{"compound": "rhombohedral HfSSe", "space_group": "R3m", "system": "two-dimensional crystal, 2L", "method": "DFT (PBEsol)", "remark": "doubtful", "ionization potential (IP) [eV]": 6.5}
{"compound": "orthorhombic MgGeN₂(100) slab", "space_group": "Pna2₁", "system": "13.8 Å thick layer", "method": "r2SCAN+D3(BJ)-ATM", "ionization potential (IP) [eV]": 5.0}
{"compound": "CdZn2S3", "space_group": "I-4m2", "system": "(100) surface, 3.9 Å film", "method": "DFT (PBE)", "ionization potential (IP) [eV]": 6.0}
{"compound": "Nb2S5", "space_group": "Pmmn", "system": "(010) surface, 7.5 Å film", "method": "HSE06 hybrid DFT", "remark": "doubtful: the step to a band edge, which was taken from another method's bands, may not hold here", "ionization potential (IP) [eV]": 5.7}
{"compound": "MgLa2TiO6", "space_group": "P21/c", "system": "(010) surface, 5.6 Å film", "method": "DFT (PBE)", "ionization potential (IP) [eV]": 5.2}
{"compound": "monoclinic ordered Hf₀.₅Zr₀.₅O₂(010) slab", "space_group": "Pc", "system": "15.0 Å thick layer", "method": "DFT-LDA", "ionization potential (IP) [eV]": 7.4}
{"compound": "rhombohedral LiNbO₃(112̄0) slab", "space_group": "R3c", "system": "7.6 Å thick layer", "method": "DFT-LDA", "ionization potential (IP) [eV]": 7.4}
{"compound": "orthorhombic BaSrF₂Cl₂(110) slab", "space_group": "Imma", "system": "4.3 Å thick layer", "method": "revTPSS", "ionization potential (IP) [eV]": 7.5}